First-principles data

| crystal | symmetry | system | method | remark | G_bal/G_bal,clean along the same crystal direction |
|---|---|---|---|---|---|
| tetragonal NbAs | I41md | free-standing (112) nanofilm (thickness 0.68 nm), thickness: 6 atomic layers, non-equivalent faces, top termination: Nb, top-side adsorbate: O (ordered, 3.2 atoms/nm²), T = 300 K, J ∥ [1-10] | RPBE on rescaled r2SCAN geometries | not checked against measurements; functionals differ widely on its moments; another spin state competes; for the clean film: very sensitive to the Fermi level | 1.95 |